Calculated properties

At the B3LYP-D4/C-PCM with no outer waters level, [Sr(NH2OH)(H2O)7]²⁺ dissolved in water (dodecahedral, singlet, ligand bound by 1 amine N, protonated at O on N; ligand, in any protonation state: hydroxylamine) shows a highest harmonic frequency of 3850 1/cm.
According to B3LYP-D4/C-PCM with no outer waters, [In(C4H4O6)(OH)(H2O)2]⁰(aq) (distorted octahedral, singlet, ligand bound by 1 alcohol OH and 2 carboxyl O, protonated at alcohol O and coordinated alcohol O; ligand, in any protonation state: L-tartrate) has a highest harmonic frequency of 3807 1/cm.